Simulation summary

Within WC, the Hf_Sr defect (next to 3 Au and 4 Cu) in Sr2AuCu (P2_1/m, no. 11) (1 in every 16 substituted) (remark: doubtful: it includes the strain energy of another functional's geometry) is found to have an energy of substitution of 1.70 eV.

The Zr_Mo defect in layered hexagonal MgMoN2 (1 in every 8 substituted) was studied in r2SCAN, where its energy of substitution equals -0.14 eV.

Mn substituting for Mg in post-perovskite MgGeO3 (Cmcm) (1 in 6) was studied in r2SCAN, where its energy of substitution equals 2.20 eV.

Ti substituting for Mo in MoCoNi2Si5 (I-4m2) (1 in 5) was studied in rev-vdW-DF2 (remark: doubtful: it includes the strain energy of another functional's geometry), where its energy of substitution equals -1.83 eV.